Simulation summary

- SrZrPd2 [P4/mmm], -1% biaxial strain in the (001) plane: PET-OMAD-S (machine-learned potential) volume 21.0 Å³/atom
- PdGeTe [Pmn2_1]: LDA density of states within about 0.2 eV of the Fermi level 0.379 states/eV per atom
- HfTa2Zr3N6 [P-6m2]: HSE06 formation energy -1.56 eV/atom
- LaIrAl6 [P4/mmm]: LAK (remark: doubtful: it includes the strain energy of another functional's geometry) formation energy -0.63 eV/atom